DFT results

With PBEsol+U, we obtain for InMn2GaO6 (R3) a highest spin moment of any atom of 4.433 μB.
Calculations on the neutral point defect V_B (site 2 of 3) in Al2B5N7 (Cm) (42-atom supercell) with PBEsol+SOC yield a total spin magnetic moment of the cell of 0.999 μB, a highest spin moment of any atom of 0.461 μB and a maximum absolute m_orb over all atomic sites of 0.001 μB.